First-principles data

Within RPBE on r2SCAN geometries, In on Zr's site in ZrN in Fm-3m (rich limits set by the pure elements or spontaneous vacancies, ignoring other compounds) (remark: not checked against measurements) is found to have a dissolution energy of In from bulk In (Zr-rich) of 4.70 eV and a dissolution energy of In from bulk In (N-rich) of 2.73 eV.